DFT results

clean Ir(111), surface Ir atom (bonded to 9 Ir, and to C of the adsorbate; level with the adsorbate-free surface's top heavy atom) beside intact adsorbed (1,3-cyclohexadiene)(methylcyclopentadienyl)iridium, coverage 0.98 per nm²; r²SCAN on r²SCAN+rVV10 geometries (remark: partly dissociated, with a bond stretched by over 18%); initial-state Bader charge of Ir (no core hole): 0.06 e; Bader charge on Ir in the core-hole state, including the charge of the hole: -0.12 e